Computed values

With r²SCAN+D3(BJ), we obtain for LuSbI6 (space group C2) a ΔEf of -1.24 eV/atom.